Computed values

InGaZnO4 (amorphous), Zn atom (neighbours O at 1.93, 1.96 and 1.98 Å; H at 1.80 Å; nearest metal Zn at 2.71 Å; 1.8 Å from the defect) at an O vacancy holding one H (charge +1; as H on metal; the missing O was bonded to 1 In, 1 Ga and 2 Zn; nearest metals Zn at 2.1 Å, Ga at 2.1 Å, In at 2.1 Å, Zn at 2.3 Å and Zn at 3.3 Å) by r2SCAN (remark: not checked against measurements; a learned potential made the glass; without the cell's charged background, about 0.2 eV higher per unit of positive charge; with the core hole its sign may differ) -> Zn 1s binding energy shift in the initial-state approximation, relative to the Zn mean in the pristine film 0.44 eV, initial-state zinc 1s core-electron binding energy minus that of the same atom without the defect 0.49 eV